Simulation summary

PBEsol predicts that Al4SiGeS10 [P1] has a CBM effective mass of 1.02 m₀. r2SCAN gives Ag2CaI4 [C2/m] a CBM effective mass of 0.33 m₀. TM gives C2H4O2SSe [Pc, monoclinic] (under 6 GPa pressure) a CBM effective mass of 0.81 m₀. r2SCAN gives SnHg2Be3Se6 [C2, monoclinic] a CBM effective mass of 0.52 m₀. PBEsol predicts that Na4CdAs2 [R-3m, rhombohedral] (+2.4% (0001) biaxial strain) has a CBM effective mass of 0.14 m₀. TASK gives AlB6N7 [R3, rhombohedral] a CBM effective mass of 0.85 m₀. LDA+U predicts that Ag2ScAlO4 [R-3m, rhombohedral] has a CBM effective mass of 0.50 m₀. rVV10 gives C12F8N4O2 [C2/m, monoclinic] (remark: doubtful) a CBM effective mass of 5.24 m₀. r2SCAN gives Cu3NbSe3Te [R3m, rhombohedral] a CBM effective mass of 1.03 m₀. SCAN+rVV10 predicts that LiTCB (LiBC4N4) [P-43m, cubic] has a CBM effective mass of 2.19 m₀. HSE06 gives RuAgF6 [P-31c, trigonal] (remark: doubtful) a CBM effective mass of 6.73 m₀. PBEsol predicts that Ti3Pt3GeSi2 [Imm2, orthorhombic] (remark: doubtful) has a CBM effective mass of 0.52 m₀.